Simulation summary

[LDA] K2SnSe3 in P-1, neutral native Se interstitial (Se_i), 36-atom supercell, elemental reference states (remark: doubtful: it includes the strain energy of another functional's geometry): energy of formation = 0.3 eV
[r2SCAN+SOC] Ba8Sr6Ir in R-3, neutral C interstitial, 30-atom cell, from the pure elements (remark: doubtful: it includes the strain energy of another functional's geometry): energy of formation = 0.9 eV
[PET-OMat-S (machine-learned potential)] Hf4S3Se4Te in Pm, neutral S-site vacancy (V_S) (site 2 of 3), 24-atom supercell, elemental reference states (remark: doubtful: it includes the strain energy of another functional's geometry): energy of formation = 3.7 eV
[WC] Mg2Hg4Se3Te3 in P1, neutral Mg-site vacancy (V_Mg) (next to 3 Se and 1 Te), 36-atom supercell, elemental reference states (remark: doubtful: it includes the strain energy of another functional's geometry): energy of formation = 4.3 eV
[r²SCAN] Ti2Pt in I4/mmm, neutral O interstitial, 27-atom cell, from the pure elements: energy of formation = -4.4 eV
[SevenNet-l3i5 (machine-learned potential)] CaCo2As2 in I4/mmm, neutral Co-site vacancy (V_Co), 25-atom supercell, elemental reference states: energy of formation = 0.3 eV
[WC] PdZn3 in C2/m, neutral Pd-site vacancy (V_Pd), 32-atom host supercell, Pd-rich regime (remark: doubtful: it includes the strain energy of another functional's geometry): energy of formation = 2.5 eV
[r²SCAN] K2NaI3 in Immm, neutral Na-site vacancy (V_Na), 30-atom supercell, elemental reference states: energy of formation = 4.1 eV
[SevenNet-0 (machine-learned potential)] Li7AuN2 in Cmmm, neutral Au-site vacancy (V_Au), 40-atom supercell, elemental reference states: energy of formation = 0.9 eV
[vdW-DF3-opt1] Y4PdS2 in Cmcm, neutral interstitial C atom (C_i), 28-atom supercell, elemental reference states (remark: doubtful: it includes the strain energy of another functional's geometry): energy of formation = 0.0 eV
[r2SCAN+D4] Cd2HgZn3S6 in P3m1, neutral Hg on the Zn site (Hg_Zn) (site 2 of 3), 36-atom supercell, elemental reference states: energy of formation = 1.4 eV
[PET-OMAD-S (machine-learned potential)] Nb3V2C2N3 in P3m1, neutral vanadium on the Nb site (site 3 of 3), 40-atom supercell, elemental reference states: energy of formation = 0.1 eV
[r2SCAN+D3(BJ)] MgLa2Zn3Al4 in P-4m2, neutral Zn-site vacancy (V_Zn) (4-fold site), 30-atom supercell, elemental reference states (remark: doubtful: it includes the strain energy of another functional's geometry): energy of formation = 2.4 eV
[r²SCAN] Pt2NiAgCu8 in P2/m, neutral Cu on the Pt site (Cu_Pt), 24-atom supercell, elemental reference states: energy of formation = 0.5 eV
[r²SCAN] Ba5Rh2Au in Fmmm, neutral Rh-site vacancy (V_Rh) (site 2 of 2), 32-atom supercell, elemental reference states: energy of formation = 0.7 eV
[PBEsol] CrFe5Ni6 in C2/m, neutral Cr on the Fe site (Cr_Fe) (next to 1 Cr, 3 Fe and 8 Ni), 24-atom supercell, elemental reference states (remark: doubtful): energy of formation = 0.4 eV